Computed values

1. GaAl₃P₂Sb₂ (#160), +1.2% shear strain between [11-20] and [1-100]: B3PW91 computed direct band gap 0.863 eV